- TaZr2MoP4 (space group Pmm2, No. 25): PBEsol elastic Debye temperature 463.3 K
- V2Ru2PtAu3 (space group Fmmm, No. 69): SevenNet-l3i5 (machine-learned potential) elastic Debye temperature 234.1 K
- MgHg2Zn5S8 (space group P3m1, No. 156): r2SCAN volume 21.4 Å³/atom
- Mg4SSeTe2 (space group Amm2, No. 38): LDA calculated band gap 1.73 eV
- Ca2HfSe4 (space group I4/mmm, No. 139): OFR2 density of states within about 0.2 eV of the Fermi level 0.054 states/eV per atom
- CaSnPbTe3 (space group Imm2, No. 44): SCAN+rVV10 mean electron mass 0.12 m_e
- HgO (space group P3_221, No. 154), ε_[0001] = +2.4%, uniaxial: HSE06+D3 (remark: doubtful: two programs disagree under rVV10) mean distance to the nearest neighbour 2.029 Å, shortest distance from O to its first shell of neighbours 2.029 Å, longest distance from O to its first shell of neighbours 2.029 Å
- ScNi5Al4 (space group P4/mmm, No. 123): r2SCAN+rVV10 density of states within about 0.2 eV of the Fermi level 0.489 states/eV per atom
- TiTa2Nb3 (space group P4/mmm, No. 123), ε_[110] = +1.5%, uniaxial: PBEsol lowest optical phonon at the zone centre (negative if imaginary) 50.55 cm⁻¹
- Ca2Hf3O8 (space group C2/m, No. 12), +1.5% shear, axes [100] and [010]: TPSSh calculated smallest direct gap 5.410 eV
- Rb2TaNbO6 (space group Imm2, No. 44): r2SCAN lowest optical phonon at the zone centre (negative if imaginary) 65.64 cm⁻¹, mean electronic relative permittivity 4.737, long-wavelength refractive index (mean over directions) 2.176
- In3Ga3SbAs5 (space group Pmm2, No. 25): r2SCAN density 5.472 g/cm³, mean distance to the nearest neighbour 2.539 Å, lattice constant a 4.214 Å, lattice constant b 12.61 Å, lattice constant c 5.994 Å, mean distance from the Sb site to its 4 nearest neighbours 2.695 Å